DFT results

According to DFT-HSE06, Ni6BiSb [Cmmm] (remark: doubtful: it relaxed to a cell whose proportions differ from the given one's by over 8%) has a density of states within about 0.2 eV of the Fermi level of 0.455 states/eV per atom. At the rev-vdW-DF2 level, AlLi2Pd [F-43m, #216] shows a density of states within about 0.2 eV of the Fermi level of 0.373 states/eV per atom and a mean Fermi velocity of 8.367 10⁵ m/s. According to DFT-HSE06, MoRh6Ta [P-6m2, #187] has a density of states within about 0.2 eV of the Fermi level of 0.492 states/eV per atom. According to DFT-r2SCAN, Au3Ag2In [P-6m2] has a density of states within about 0.2 eV of the Fermi level of 0.265 states/eV per atom. According to DFT-HSE06, AlCu [P6/mmm, #191] (+1.2% uniaxial strain along [1-100]) has a density of states within about 0.2 eV of the Fermi level of 0.252 states/eV per atom, an energy relative to the unstrained cell of 0.494 meV/atom and a uniaxial stress, positive in tension of 1.132 GPa. According to r2SCAN+D3(BJ), Se2SnTe2Ti [P3m1, #156] has a density of states within about 0.2 eV of the Fermi level of 0.271 states/eV per atom. According to DFT-r2SCAN, Ag3Al2Cu3 [P-62m, #189] has a density of states within about 0.2 eV of the Fermi level of 0.215 states/eV per atom. At the r2SCAN-L level, Al6HfV [P4/mmm, #123] shows a density of states within about 0.2 eV of the Fermi level of 0.285 states/eV per atom. According to DFT-r2SCAN, ZnPbAs2 [I-42d] (at 2 GPa) has a density of states within about 0.2 eV of the Fermi level of 0.024 states/eV per atom. According to LDA (VWN), PdAu2In [Fm-3m] has a density of states within about 0.2 eV of the Fermi level of 0.339 states/eV per atom and a mean Fermi velocity of 11.27 10⁵ m/s. According to DFT-r2SCAN, CTa2 [R-3m, #166] has a density of states within about 0.2 eV of the Fermi level of 0.583 states/eV per atom and a mean Fermi velocity of 3.847 10⁵ m/s. According to DFT-HSE06, CCu2Ti2 [R-3m, #166] (on the lattice of Ti2Au2C) has a density of states within about 0.2 eV of the Fermi level of 0.365 states/eV per atom. At the DFT-r2SCAN level, GaNSc2Zr [P4/mmm, #123] shows a density of states within about 0.2 eV of the Fermi level of 0.465 states/eV per atom, a Drude plasma energy (mean over directions) of 3.776 eV, a Drude plasma energy (in the basal plane) of 3.576 eV, a Drude plasma energy (along c) of 4.146 eV, a resistivity times mean free path, ρλ (mean over directions) of 15.76 10⁻¹⁶ Ω m² and a resistivity times mean free path, ρλ (in the basal plane) of 16.91 10⁻¹⁶ Ω m². According to DFT-r2SCAN, S4Te2Zr3 [P-3m1, #164] (-1% biaxial strain in the (0001) plane) has a density of states within about 0.2 eV of the Fermi level of 0.226 states/eV per atom. According to DFT-r2SCAN, Ge [P-62m, #189] has a density of states within about 0.2 eV of the Fermi level of 0.450 states/eV per atom. According to DFT (LDA), Sn2TaV [I4mm, #107] has a density of states within about 0.2 eV of the Fermi level of 0.930 states/eV per atom and a mean Fermi velocity of 2.953 10⁵ m/s.